Calculated properties

formula & case & functional & remark & reactant adsorption energy before reaction (negative means binding) [eV] & E(product) − E(separated reactants) [eV] \\
\hline
amorphous HfO$_{2}$ with 6.7 F/nm² & etch step *HfF5 + HCl(g) → *HfF5-Cl + H (on 1 O) (HCl splitting its H-Cl bond), at a site where one Hf atom starts bonded to F at 1.89, F at 2.06, F at 2.09, F at 2.15, F at 2.16, O at 1.96 Å, 1.19 nm² cell & r2SCAN+rVV10 & not checked against measurements; one patch of a glass that a learned potential made; one site of one small amorphous model; the surface is metastable, as it has a lower form & -0.40 & -0.34 \\